PBEsol predicts that Ca3BN3 (space group P4/mmm) has a calculated min. direct gap of 0.514 eV.
Experiment gives ZnGeP2 (I-42d) a smallest direct gap of 2.34 eV (chalcopyrite, 298 K, at Gamma). PBEsol+D3(BJ) gives chalcopyrite ZnGeP2 (space group I-42d) a calculated min. direct gap of 1.297 eV.
Experiment gives unstrained HgTe (F-43m) a band gap of 0.0 eV (300 K). DD-r²SCANH gives cinnabar HgTe (biaxially strained by -1% in the (11-20) plane) a calculated min. direct gap of 1.356 eV.
r²SCAN0+SOC predicts that Cd2HgMgS4 (space group Pmm2) has a calculated min. direct gap of 2.907 eV.